First-principles data

tetragonal Pd3CuSn2 [P4/mmm] was studied in DFT (LDA), where its N(E) within ~0.2 eV of E_F equals 0.443 states/eV per atom.
Within DFT-HSE06, orthorhombic RbHO [Cmc21] is found to have a computed energy band gap of 5.32 eV.